First-principles data

With r2SCAN, we obtain for α-MoB₂ (space group P6/mmm, #191) an elastic Debye temperature of 774.2 K. In experiments on MoB2 (phase not stated), the Debye temperature is 534 K (calorimetric, low temperature, acoustic modes only convention, low-temperature heat capacity).

With PBEsol, we obtain for MnNiY (space group Pmma, #51) an elastic Debye temperature of 319.1 K.

With PBEsol, we obtain for ordered Ba₀.₅Sr₀.₅GeSe₂ (space group P2/m, #10) (on the lattice of BaSrSn2Se4) an elastic Debye temperature of 239.1 K.

With PBEsol, we obtain for WN₂ (space group R3̄m, #166) an elastic Debye temperature of 397.6 K.

Calculations on Au₃NiMn₂ (space group Cmmm, #65) with PET-OMat-S (machine-learned potential) yield an elastic Debye temperature of 234.7 K.

With r2SCAN, we obtain for Ta6W5Al (space group Immm) an elastic Debye temperature of 309.5 K.

Calculations on AlNi₆Mg₅ (space group Immm, #71) (on the lattice of Mg5Pt6Al) with PBEsol yield an elastic Debye temperature of 381.0 K.

Calculations on NbVB6 (space group Cm) with PBEsol yield an elastic Debye temperature of 1088 K.

With MACE-MPA-0+D3(BJ) (machine-learned potential), we obtain for orthorhombic perovskite MgGeO₃ an elastic Debye temperature of 753.8 K.

With PBEsol, we obtain for Al₃Pd₇ (space group C2/m, #12) an elastic Debye temperature of 356.3 K.

With PBEsol, we obtain for Fe2AlSi (space group P4/mmm) an elastic Debye temperature of 689.3 K.

With PET-OMAD-S (machine-learned potential), we obtain for W₂NbTa₃C₃ (space group P3m1, #156) (P3m1 order with 12% unlike pairs) an elastic Debye temperature of 381.9 K.

With PET-OMat-S (machine-learned potential), we obtain for ordered In₀.₆Al₀.₄P₀.₆As₀.₄ (space group Cm, #8) an elastic Debye temperature of 320.1 K.

Calculations on MnTa₂ (space group I4/mmm, #139) with vdW-DF-cx yield an elastic Debye temperature of 353.6 K.

Calculations on SrGeS2 (space group P4/mmm) with GAM yield an elastic Debye temperature of 327.2 K.

With PBEsol, we obtain for PtV₄ (space group Fmmm, #69) (at 12 GPa) an elastic Debye temperature of 356.0 K.

Calculations on ordered Ga₀.₆₂₅Al₀.₃₇₅Sb₀.₆₂₅As₀.₃₇₅ (space group Pm, #6) with PET-OMat-S (machine-learned potential) yield an elastic Debye temperature of 262.9 K.

With MACE-MPA-0+D3(BJ) (machine-learned potential), we obtain for Bi₂SrS₄ (space group Cmcm, #63) an elastic Debye temperature of 226.1 K.

With PBEsol, we obtain for Ta3CdN (space group Cmcm) an elastic Debye temperature of 332.2 K.

Calculations on Cu₂AuLa (space group Cmcm, #63) with SevenNet-l3i5 (machine-learned potential) yield an elastic Debye temperature of 181.9 K.

Calculations on La3Cu2Sn4 (space group C2/m) with PBEsol yield an elastic Debye temperature of 264.9 K.

With PBEsol, we obtain for SnRhSc (space group Pnma, #62) an elastic Debye temperature of 274.3 K.

With PBEsol, we obtain for Mg₂CdS₂Se (space group R3m, #160) an elastic Debye temperature of 253.0 K.

With PBEsol, we obtain for CdSnMg₂Se₄ (space group C2/m, #12) an elastic Debye temperature of 289.4 K.